{"formula": "dried a-SiO2 with strained, exposed Si atoms and 1.4 free OH groups per nm²", "case": "O atom (bonded to C, and to Si of the surface) of intact adsorbed butanal, adsorbate coverage of 0.69 per nm²", "xc": "PBEsol ΔSCF on r2SCAN+rVV10 geometries", "remark": "not checked against measurements; one small patch, and a learned potential made the glass; the surface is metastable, as it has a lower form; at best metastable, as a reacted form is lower; less sure, as electrons probably drifted into a level that the hole pulls down", "core-level O 1s binding-energy shift (relative to O bonded to C in gaseous butanal) [eV]": 2.26}
{"formula": "V_O–F complex near the a-Al2O3/a-InGaZnO4 interface", "case": "within non-crystalline InGaZnO4, 1.5 Å from interface no. 1", "xc": "HISS", "remark": "one site in one model; the carrier is trapped on other atoms nearby; not checked against measurements", "binding energy (positive if bound) relative to a free F atom (charge +1 before and after) [eV]": 6.20, "binding energy (positive if bound) relative to a free F atom (Fermi level at the CBM of amorphous InGaZnO4) [eV]": 5.82}
{"formula": "gas-phase ion-pair formation e⁻ + Hf(OMe)4(NCMe) → Hf(OMe)3(NCMe)⁺ + OCH3⁻ + e⁻", "case": "NCMe: acetonitrile", "xc": "ωB97M-V//ωB97X-D3(BJ)", "remark": "not checked against measurements", "thermochemical threshold energy at 0 K [eV]": 7.38}
{"formula": "Ca2Pd3Sb4", "sg": "No. 139", "case": "at the r2SCAN equilibrium geometry", "xc": "PBEsol + Boltzmann transport with a constant mean free path", "remark": "the same calculation in r2SCAN missed its lab check; a component's sign depends on the scattering that is assumed; may not be converged; so anisotropic that a polycrystal's value can lie far from the mean", "ordinary weak-field Hall coefficient at 295 K (negative if electron-like) (field along a) [×10⁻¹⁰ m³/C]": 2.45, "ordinary weak-field Hall coefficient at 295 K (negative if electron-like) (field along c) [×10⁻¹⁰ m³/C]": 1.46, "ordinary weak-field Hall coefficient at 295 K (negative if electron-like) (averaged over directions) [×10⁻¹⁰ m³/C]": 2.12}